Computed values

Within HISS, cubic MnFeAl2 in Fm-3m is found to have an electronic DOS in a window of about ±0.4 eV centered on the Fermi energy of 0.237 states/eV per atom, a DOS spin polarization near E_F of -37.51 % and a highest spin magnetic moment among all atomic sites of 3.873 μ_B.
A neutral vacant Hg site in tetragonal BeHgGeSe4 in I-4 (35 atoms per supercell) was studied in r2SCAN meta-GGA, where its average nearest-neighbor outward relaxation at the defect site equals -0.229 Å and its largest atomic shift in the host crystal equals 0.252 Å.
Within rev-vdW-DF2, triclinic BiSb5Se4S2Te3 in P1 is found to have a hole effective mass (harmonic mean over directions) of 0.219 m_0 and a mixing enthalpy with respect to P-1 Bi6Se4S2Te3 and P-1 Sb6Se4S2Te3 of -0.213 meV atom⁻¹.
orthorhombic Ti3PdPt2Ge2Si in Amm2 was studied in r2SCAN-L, where its mixing enthalpy with respect to P-62m Ti3Pd3Ge2Si and P-62m Ti3Pt3Ge2Si equals -4.881 meV atom⁻¹.
Substitutional Mo on the Au site in fluorite-type AuIn2 (1 in every 8 substituted) was studied in r2SCAN meta-GGA (remark: doubtful), where its substitutional energy equals 2.49 eV.
Within rVV10, RuPdPtO6 in P312 is found to have a theoretical VBM–CBM gap of 0.00 eV.
A neutral vacant Zr site (11-fold site) in orthorhombic Zr5Zn2Sn in Fmmm (32-atom supercell, referenced to the pure elements) was studied in DFT-LDA (remark: doubtful: it includes the strain energy of another functional's geometry), where its energy of formation equals 2.66 eV.
monoclinic Ga6NP3As2 in Pm was studied in DFT (PBEsol), where its formation energy equals -0.30 eV per atom.
Within HSE06 hybrid DFT, the (001) face of orthorhombic Ta5Nb6Pd in Immm (20.6 Å thin film) (remark: doubtful: it includes the strain energy of another functional's geometry) is found to have a surface energy per unit area of 2.76 J m-2.
Substitutional O on the F site in rhombohedral MgVF6 in R-3 (1 in every 24 substituted) was studied in HISS (remark: doubtful: the cell isn't fully relaxed), where its M_tot per cell equals 3 μ_B and its highest spin magnetic moment among all atomic sites equals 0.830 μ_B.
Within r2SCAN meta-GGA, a neutral vacant Ir site (site 1 of 3) in tetragonal Sr2MgIr4Ge3 in P-4m2 (30-atom supercell, referenced to the pure elements) is found to have an energy of formation of 1.67 eV.
Within DFT (PBEsol), HfZrSn2S8 in I-4m2 is found to have a lowest optical-branch frequency at the BZ center (negative for an imaginary mode) of -59.55 cm⁻¹.
A (010) surface slab of CaZr5N6 (slab thickness ca. 15 Å, Miller indices {110} in the underlying cubic lattice, C substitution at the outermost N positions) was studied in HSE06 hybrid DFT, where its work function φ equals 3.83 eV.
Substitutional Ir on the Co site in monoclinic Ti4CoAl3 in Cm (1 in every 5 substituted) was studied in DFT (PBEsol), where its substitutional energy equals -1.07 eV.
The (100) surface of LaTiSb2 in P4/nmm (12.7 Å film) was studied in HSEsol (remark: doubtful: it includes the strain energy of another functional's geometry), where its surface energy per unit area equals 1.18 J m-2.
Within r2SCAN meta-GGA, the (100) face of monoclinic V5Mo2 in C2/m (4.5 Å thin film) is found to have a work function φ of 3.65 eV.
rhombohedral Tl2MnSnBr6 in R-3 was studied in r2SCAN meta-GGA, where its cell volume per atom equals 33.2 Å^3/atom.
Within DFT (PBEsol), monoclinic Cd4Hg2Se5Te in Cm is found to have a theoretical E_gap (HOMO-LUMO) of 0.000 eV.
Within r2SCAN+D3(BJ)-ATM, the (11-20) face of trigonal Y3ScC2Se2 in P3m1 (5.5 Å thin film) (remark: doubtful: it includes the strain energy of another functional's geometry) is found to have a surface energy per unit area of 1.69 J m-2.
The (001) face of tetragonal Pb2SSe in I4_1/amd (9.0 Å thin film) was studied in DFT (PBEsol), where its surface energy per unit area equals 0.30 J m-2.
A neutral Mg vacancy in MgIn2VO6 in R3 (40-atom cell) was studied in N12, where its electronic DOS in a window of about ±0.4 eV centered on the Fermi energy equals 0.219 states/eV per atom, its DOS spin polarization near E_F equals 69.25 %, its M_tot per cell equals 1.997 μ_B and its highest spin magnetic moment among all atomic sites equals 0.595 μ_B.
Within DFT (PBEsol), a neutral Ca-on-Cd antisite in Cs2CaCd2Te4 in C2/m (36-atom cell, from the pure elements) (remark: doubtful: it relaxed to a cell whose proportions differ from the given one's by over 8%) is found to have an energy of formation of -1.81 eV.
tetragonal Zr2VAuN in P4/mmm was studied in DFT-LDA (remark: doubtful: it includes the strain energy of another functional's geometry), where its formation energy equals -1.08 eV per atom.
Within r2SCAN meta-GGA, tetragonal Sc2Rh4Cu2B in I4/mmm is found to have an electronic DOS in a window of about ±0.4 eV centered on the Fermi energy of 0.334 states/eV per atom.